FeNa₃O₂ (space group Imm2)
functional: r²SCAN
maximum local magnetic moment: 2.55 Bohr magnetons
magnetisation μ0M: 0.00 T
lowest energy among non-FM spin configurations, referenced to FM: -50.8 meV per magnetic atom

PtBiTe₅Br₃ (space group Cc)
functional: HSE
calculated E_gap: 1.36 eV

YMg2Cu3As4 (space group P4/nmm), no spin
functional: r²SCAN
volume per atom: 17.3 A^3/atom

VMn₂F₆ (space group P4₂/mnm)
functional: r2SCAN+U
crystal density: 3.91 g/cm^3
signed distance to the hull of all other phases (positive above): 2 meV/atom

BaAg2TiSe4 (space group Ama2)
functional: r²SCAN
ΔHf: -1.11 eV atom⁻¹

BeAg₂Ba₂S₄ (space group Fddd)
functional: HSE
calculated smallest direct gap: 2.84 eV

Mn₄CsF₁₂ (space group R3)
functional: GGA-PBE
net magnetic moment μ: 1.00 μ_B/atom

BiSrNaO₃ (space group Cc)
functional: r2SCAN+rVV10
ΔHf: -2.03 eV atom⁻¹

NiAs-type CrTe (space group P63/mmc)
functional: r2SCAN+rVV10
net magnetic moment μ: 2.00 μ_B/atom
experiment: saturation moment per atom 1.23 μB (B8_1 (NiAs type), given as 2S)

CuAu-I-type PtMn, transition: Néel
functional: PBE linear response, Monte Carlo
Néel point calculated by the linear-response method: 915 K
experiment: Néel temperature 975 K (L1_0)

Cu2MgO4 (space group P2/c)
functional: LDA
net magnetic moment μ: 0.00 μ_B/atom

BiTeBr (space group P3m1)
functional: vdW-DF-cx
crystal density: 6.73 g/cm^3
experiment: density 6.65 g/cm³ (experimental density)

TlSbS2 (space group C2/c)
functional: HSE06+D3
calculated E_gap: 1.08 eV
experiment: TlSbS2 (P-1): band gap 1.54 eV (300 K, indirect, electroabsorption)

LuAgF4 (space group Cm)
functional: HSE
calculated smallest direct gap: 4.46 eV
crystal density: 7.77 g/cm^3

KCuMnF6 (space group C2/c)
functional: r2SCAN+U
crystal density: 3.31 g/cm^3

Y2Cu3O6 (space group C2/m)
functional: r²SCAN
maximum local magnetic moment: 0.65 Bohr magnetons
magnetisation μ0M: 0.00 T
lowest energy among non-FM spin configurations, referenced to FM: -11.3 meV per magnetic atom

IrLiB (space group Fddd), no spin
functional: r²SCAN
bulk modulus K: 173 GPa

IrAgRb₂F₆ (space group Fm-3m)
functional: r²SCAN
crystal density: 5.81 g/cm^3
crystal binding energy relative to isolated atoms: 3.82 eV atom⁻¹

Cr₂KO₂N (space group R-3m)
functional: r²SCAN
crystal density: 4.76 g/cm^3
signed distance to the hull of all other phases (positive above): 49 meV/atom
crystal binding energy relative to isolated atoms: 4.72 eV atom⁻¹

Ti₂CSe (space group P6₃/mmc)
functional: r²SCAN
ΔHf: -1.22 eV atom⁻¹

V₂TiK₂O₈ (space group P-3m1)
functional: r2SCAN+rVV10
ΔHf: -2.70 eV atom⁻¹

ZnSO₄ (space group C222₁)
functional: HSE
ΔHf: -1.53 eV atom⁻¹
experiment: ZnSO4 (Pnma): formation enthalpy -978.55 kJ/mol, or -1.6903 eV/atom (298 K)

NbZrC₂(0 0 1) (space group I4₁/amd)
functional: r²SCAN
work function φ: 3.47 eV

PdTeSe (space group P3m1)
functional: r2SCAN+rVV10
calculated minimum vertical gap of the isolated monolayer minus its band gap: 0.50 eV
single-layer E_vac − E_VBM (E_vac − EF for a metal): 5.23 eV
vacuum-level shift from one side of a freestanding layer to the other: 0.87 eV
calculated band gap increase from bulk to freestanding monolayer: 0.47 eV
isolated-layer net areal moment density m/A: 0 μB per nm²